Simulation summary

| Formula | Symmetry | System | Theory | Net magnetic moment [μB/atom] |
|---|---|---|---|---|
| Pu<sub>2</sub>SOF<sub>2</sub> | P-4m2 | P-4m2 order with 100% unlike pairs | DFT-PBEsol | 1.67 |